Computed values

Formula	Case	Method	Remark	Reaction energy with each species adsorbed separately [eV]
CH2OH* → CHOH* + H* on Ni(111)	-	RPBE//rev-vdW-DF2	not checked against measurements	-0.29
reaction SiH3Cl* → SiH2Cl* + H* on Si-terminated CoSi2(111) precovered with 5.4 SiCl per nm²	surface cell area 1.12 nm²	RPBE//rev-vdW-DF2	not checked against measurements	-0.24
decomposition of adsorbed CCO to adsorbed CO and adsorbed atomic carbon on the W(110) surface	-	optB88-vdW//rev-vdW-DF2	not checked against measurements	-0.26
surface reaction CH3NC(ads) + O(ads) → CH2NC(ads) + OH(ads) on Mo(110)	-	RPBE//rev-vdW-DF2	not checked against measurements	1.29